Simulation summary

Calculations on an F atom (bonded to C; one of 6 alike) of intact adsorbed hexafluoroacetylacetone (enol) on bare CoSi2(111), ending in a Si-Co-Si trilayer (coverage 0.91 per nm²) with PBEsol ΔSCF on r2SCAN+rVV10 geometries (remark: not checked against measurements) yield a core-level F 1s binding-energy shift (relative to F bonded to C in gaseous Hhfac, 1.34 Å from its heavy neighbour, after adding the adsorbate-free surface's work function) of -2.07 eV.
Calculations on the ligand transfer F* + BBr3 → Br* + BFBr2, which hands Br to a top Hf atom (originally bonded to 5 F and 3 O) on fluorinated monoclinic HfO2(-111), with 18.3 F per nm² (1.31 nm² cell) with r2SCAN+rVV10 (remark: not checked against measurements; a surface atom is also pulled from its site; the starting site has a lower form; the surface is metastable, as it has a lower form) yield a reaction energy from the separated reactants to the adsorbed products, before desorption of -0.14 eV.
Calculations on MoO2Cl2 adsorbed on bare Cu(111) (coverage 1.14 per nm², reacted: split into MoO2Cl (on Cu) and Cl (on Cu), 1 Mo-Cl bond opened) with vdW-DF2 (remark: the same calculation in r2SCAN+rVV10 missed its lab check; other products may be lower) yield a reactive adsorption energy E_ads vs. gas-phase adsorbate (more negative = stronger binding) of -0.66 eV.
Calculations on an interstitial F atom (F_i) in wurtzite GaN (P6_3mc, No. 186) (charge 0, spin 1/2, about Cs symmetry, nucleus: Ga with 4 N at 1.96 to 1.97 Å, 2.63 Å from the atom with the most spin) with DD-PBE0 on HSE06 geometries (remark: this charge is never the stable one) yield an e²qQ/h for ⁶⁹Ga of 4.17 MHz and a net unpaired spin inside the atomic Voronoi polyhedron of 0.000 electrons.
With rev-vdW-DF2, we obtain for CHCHCHCHCH* → CHCHCHCHC* + H* on Ru(0001) (remark: not checked against measurements) a ΔEr (each adsorbed species calculated separately) of -0.48 eV.
Calculations on Ti(NH2)CpCl3 adsorbed on N/Ti-terminated TiN(100) with rev-vdW-DF2 yield a total net Bader charge summed over the adsorbate atoms of -1.18 e, a ΔΦ_ads at an area of 1.34 nm² per adsorbate of 0.38 eV and a maximum harmonic vibrational wavenumber of the adsorbate of 3410 1/cm.
Calculations on the gas-phase dissociative ionization e⁻ + SO(OH)2 → SO2(OH) + H⁺ + 2 e⁻ (parent molecule: sulfurous acid) with B2GP-PLYP-D3(BJ)//ωB97X-D3(BJ) (remark: not checked against measurements) yield a minimum energy thermochemically required for the reaction at 0 K of 17.19 eV.
Calculations on the silyl-transfer reaction AlCl3 + Si2H6 → Al(SiH3)Cl2 + SiH3Cl in the gas phase with transition-state theory with Eckart tunneling on PW6B95-D3(BJ)//ωB97X-D3(BJ) (remark: not checked against measurements; part of the path wasn't followed, so the barrier may be higher) yield a log10 of the bimolecular rate constant in cm³/(molecule·s) at 100 °C (high-pressure limit) of -29.1, a log10 of the bimolecular rate constant in cm³/(molecule·s) at 200 °C (high-pressure limit) of -25.9, a log10 of the bimolecular rate constant in cm³/(molecule·s) at 300 °C (high-pressure limit) of -23.8 and a log10 of the bimolecular rate constant in cm³/(molecule·s) at 400 °C (high-pressure limit) of -22.4.
Calculations on a Zn atom (bonded to 4 O; 3.94 Å from the defect) at interstitial H (charge -1; as H on metal; nearest metals Zn at 1.6 Å, In at 1.8 Å, Ga at 2.5 Å, Zn at 3.0 Å and In at 3.2 Å) in a-InGaZnO4 obtained at a quenching rate of 270 K ps⁻¹ with r2SCAN meta-GGA (remark: such values missed their lab check; a learned potential made the glass; usually not the lowest form at this charge) yield a C_Q (e²qQ/h) of ⁶⁷Zn of 23.5 MHz and an electric field gradient asymmetry parameter of 0.46.
With binary-encounter-Bethe (BEB) theory on Hartree-Fock orbitals with an ωB97M-V threshold, we obtain for gaseous Mo(CO)2(N2) (name: dicarbonyl(dinitrogen)molybdenum) (remark: not checked against measurements; Hartree-Fock's electronic state may differ from DFT's) a σ_ion (total, electron impact, 50 eV) of 13.3 Å², a σ_ion (total, electron impact, 70 eV) of 14.4 Å², a σ_ion (total, electron impact, 100 eV) of 14.3 Å², a σ_ion (total, electron impact, 200 eV) of 11.8 Å², a σ_ion (total, electron impact, 500 eV) of 7.20 Å² and a σ_ion (total, electron impact, 1000 eV) of 4.44 Å².
With PBEsol on HSE06 geometries, we obtain for a defect pair of an interstitial H atom and a monovacancy (H_i–V_Si) in Si-I (charge 0, spin 1/2, about Cs symmetry, nucleus: Si with 3 Si at 2.34 Å, with the most spin) (remark: the isotropic part lacks core polarization) a ²⁹Si a_iso of -226 MHz and an axial component b of the ²⁹Si hyperfine tensor (A∥ = a + 2b) of -44.7 MHz.
Calculations on an O atom (bonded to 4 In at 2.14 to 2.33 Å) in amorphous-phase In2O3 (defect-free, quenched sample 4) with r2SCAN with semicore states (remark: such values missed their lab check; a learned potential made the glass) yield a ¹⁷O quadrupolar coupling constant C_Q of 2.63 MHz.
Calculations on gaseous SOBr2⁺ (doublet, cation of: thionyl bromide) with ωB97X-D3(BJ) yield a S–O separation of 1.431 Å, a distance from central S to ligand Br of 2.127 Å, an angle Br-S-Br of 108 deg and a Br–S–O valence angle of 115 deg.
Calculations on the gas-phase bond fission of C5F12 yielding CF3CFCF2CF2CF3 + F (parent molecule: perfluoropentane) with ωB97M-V//ωB97X-D3(BJ) (remark: not checked against measurements) yield a bond dissociation energy D_0 of 4.91 eV.
Calculations on bulk tetragonal BaTiO3 (space group P4mm) (stress-free) with PBEsol on r2SCAN+rVV10 geometries (remark: not checked against measurements) yield an optical permittivity normal to (001) of 5.65.
With rev-vdW-DF2//r2SCAN+rVV10, we obtain for the reaction Ga (second layer) + Ge (top layer) → Ga (top layer) + Ge (second layer) (direct exchange between the top two layers; the two bonded atoms swap places directly, with no adatom or vacancy to help) on clean Ge(001)-2×1 (2.56 nm² cell) (remark: not checked against measurements) a barrier height of 0.78 eV, an activation energy of the reverse reaction of 1.06 eV and a maximum uphill energy along the reaction pathway, from any state to any later one of 0.78 eV.
With TASK on r2SCAN geometries, we obtain for heavily antimony-doped ZnO (P63mc, 2.78% of the zinc replaced, 1.2×10²¹ dopant atoms/cm³) (periodic array of neutral dopants, at the undoped r2SCAN lattice, site symmetry 3m, no spin-orbit coupling) (remark: not checked against measurements; another form is close in energy, and other methods may prefer it) an EV(doped) − EV(undoped) with the host cores aligned of 0.052 eV, an unfolded spectral weight of the valence band maximum of 80 %, a proportion of the VBM wavefunction residing on Sb of 0.0 %, an energy shift of the bottom of the conduction band on doping, with the cores of the host atoms lined up of 0.318 eV, a spectral weight retained by the conduction band edge of 76 % and a Sb character of the CBM of 7.5 %.
With DFT-LDA, we obtain for an antiparallel HfS2 bilayer undergoing an interlayer translation from the AbC AcB to the AbC BaC registry (at -2% biaxial strain, sites lettered from the bottom, anions in capitals) (remark: not checked against measurements) a 2D elastic stiffness constant C11 of the monolayer of 97.3 N/m and a 2D elastic stiffness constant C12 of the monolayer of 20.4 N/m.
Calculations on [Cu(NH3)4(H2O)]²⁺ in aqueous solution (square pyramidal, doublet) with B3LYP-D4/C-PCM with 12 explicit outer waters yield a dav(Cu–N_ammine) of 2.055 Å, a Cu–water bond distance (avg.) of 2.458 Å, a number of H-bonds donated by the solute to the outer waters of 9 and a total number of HBs accepted from the outer solvating waters of 1.
With CCSD(T)//ωB97X-D3(BJ), we obtain for the gas-phase dissociation GeH2MeCl → GeHMeCl + H (remark: not checked against measurements) a bond dissociation energy D_0 of 3.57 eV.
Calculations on substitutional B on the N site (B_N) in beta-Si3N4 (P6_3/m, No. 176) (2c (on the threefold axis) N site, neutral, B relaxed off the site, 1e20 defects/cm³) with PBEsol (partly with r2SCAN force constants) + T-matrix and Boltzmann transport (remark: the same calculation in r2SCAN missed its lab check; this method makes the pure crystal's conductivity far too high) yield an in-plane (⊥ c) lattice thermal conductivity at 300 K of 79.9 W/mK and a lattice thermal conductivity along the c axis at 300 K of 162 W/mK.
With r2SCAN molecular dynamics, we obtain for a struck Ge lattice atom in cubic Ge (Fd-3m, No. 227) (bonded to 4 Ge, 144-atom cell at 0 K, kicked about 3° off [111], 3° from pointing at a bonded neighbour, on a line that passes 0.1 Å from the Ge atom 2.5 Å ahead) (remark: not checked against measurements; from the kinematics of one head-on collision with a free atom) a minimum incident Xe ion energy to transfer the threshold displacement energy (any surviving defect) of 12.4 eV and a knock-on threshold Eth (incident electron energy, any stable defect) of 293 keV.
With r2SCAN+rVV10, we obtain for a slab model of the tetragonal ZrO2 (101) surface (P42/nmc, free-standing, 3 cation layers) (indexed on a 3.6 × 3.6 × 5.2 Å cell, with 4 × (O replaced by 2 F) on each face per 45 Å² cell) (remark: not checked against measurements; it may have no barrier to the lower form; only metastable) an average bond distance of surface fluorine coordinated by 1 cation of 1.88 Å, a mean q_Bader of surface F bound to 1 cation of -0.64 e, an avg. bond length of surface F (CN = 3) of 2.20 Å, an average Bader charge on surface F atoms bonded to 3 cations of -0.77 e, an avg. bond length of surface O (CN = 3) of 2.16 Å and an average Bader charge on surface O atoms bonded to 3 cations of -1.33 e.
Calculations on one triplet O2 molecule in a-C:H with a hydrogen content of 36 at.% (simulation cell C96H54) (at one cell's bottleneck, centred 1.8 Å from the nearest atom of the undisturbed glass, closest contact O to H 1.86 Å) with PBE0-D3(BJ) on r2SCAN+rVV10 geometries (remark: not checked against measurements; the glass is a bond-switching model; the search can miss sites where the gas takes an electron or reacts; another electronic state may be lower; a lower path may be missing) yield an ETS − E_gas for permeation (TS: highest point of the easiest path through the glass, gas: free-gas reference state) of 1.00 eV and an ETS − E_min for diffusion (TS: highest point of the easiest path through the glass, min: lowest-energy site) of 1.18 eV.
Calculations on loss of one Cl atom from adsorbed AlHCl to the surface, forming AlH* and Cl*, on Al-terminated Al3Ta(110) with r2SCAN+rVV10//rev-vdW-DF2 (remark: the same calculation in rev-vdW-DF2 missed its lab check; no saddle was found on the path; the top lies below the separated reactants or products) yield a maximum energy along the proposed reaction path, relative to the adsorbed reactant of 0.53 eV.
With PBE0-D3(BJ)//ωB97X-D3(BJ), we obtain for the gas-phase ion-pair formation e⁻ + benzotriazole → C6H4N3⁺ (SMILES c1ccc2c(c1)[N]N=N2) + H⁻ + e⁻ (remark: not checked against measurements; a ground state's spin is unsure) a minimum energy thermochemically required for the reaction at 0 K of 13.08 eV.
With HSE06 hybrid DFT, we obtain for an interstitial N atom (N_i) in 4H-SiC (in its lowest form at each charge) (remark: not checked against measurements) a thermodynamic transition level ε(+1/0) relative to the valence band maximum at a hydrostatic volumetric strain of -1.5% of 0.912 eV, a thermodynamic transition level ε(+1/0) relative to the valence band maximum at a hydrostatic volumetric strain of +1.5% of 0.873 eV, a Fermi level above EV at which the stable charge state changes between +1 and 0, with -2% biaxial strain in the (001) plane of 0.905 eV, a Fermi level above EV at which the stable charge state changes between +1 and 0, with +2% biaxial strain in the (001) plane of 0.736 eV, a defect level E(+1/0) − Ev in the most stable orientation, uniaxially stressed along [100] to -1% strain of 0.820 eV and a defect level E(+1/0) − Ev in the most stable orientation, uniaxially stressed along [100] to +1% strain of 0.859 eV.
Calculations on a regular Ge-O bond near the interface of GeO2 on Ge(001) (1.4 Å into the amorphous GeO2 from interface 1, total charge 0, reaction: Ge-O + HF → Ge-F + H-O) with r2SCAN + transition-state theory with a kT/h prefactor (remark: one path at one site in one model; may include a change elsewhere in the stack; the bonds that change differ from those named; more than one step, with one saddle converged; not checked against measurements) yield a zero-point-corrected log10 of the reverse reaction rate in s⁻¹ at 125 °C of 6.0 and a zero-point-corrected log10 of the reverse reaction rate in s⁻¹ at 400 °C of 9.1.
Calculations on AlMe2Cl adsorbed on fluorinated rutile TiO2(110), with 5.2 terminal F and 5.2 bridging F per nm² (coverage 0.87 per nm², intact) with rev-vdW-DF2//r2SCAN+rVV10 (remark: not checked against measurements; the gap nearly closes, so it's sensitive to the cell and method; depends on the slab's thickness; the surface is metastable, as it has a lower form; at best metastable, as a reacted form is lower in r2SCAN+rVV10) yield a binding energy relative to ½ (Me2AlCl)2 in the gas phase (negative = more stable than the free molecule) of -0.41 eV.
With DFT (PBEsol), we obtain for the band of the rock of CH3 bonded to N (the 2nd highest in wavenumber of 4 such; 2 modes per cell) at the reacting site before the step O-H* + O-SiMe2(NMe2)* → (O)2SiMe2* + HNMe2 (earlier: SiMe2(NMe2)2 binds at O-H and loses NMe2 as HNMe2) on amorphous SiO2 with 4.1 OH/nm² (1.5 nm² cell) (remark: such values missed their lab check in r2SCAN+rVV10; one small patch, and a learned potential made the glass) a harmonic band position averaged over modes with intensities as weights of 1147 1/cm.
With B2GP-PLYP-D3(BJ)//ωB97X-D3(BJ), we obtain for the gas-phase electron-impact dissociative ionization MoF2(NH2) + e⁻ → F⁺ + MoF(NH2) + 2e⁻ (remark: not checked against measurements) a minimum energy thermochemically required for the reaction at 0 K of 22.87 eV.
With r2SCAN+rVV10, we obtain for tetragonal (P42/nmc) Hf0.5Zr0.5O2 with Ti on 6.25% of the cation sites (clamped to the polar phase's (111) plane at -2% biaxial strain, in its own lowest orientation, one quasi-random Hf15Zr15Ti2O64 cell) (remark: the tetragonal cell is distorted, and is tetragonal only on average) an effective number of nearest neighbors of O of 3.2 and an average bond distance of O to its bonded neighbors of 2.113 Å.